DFT results

LiTaO2 (P63/mmc), ion: Li, by: interstitial, directions: 1
functional: a search for hops corrected in HSE06 (with a learned potential, which alone relaxed some or all structures)
HSE06 diffusion barrier for interstitial lithium along the most favourable path: 0.141 eV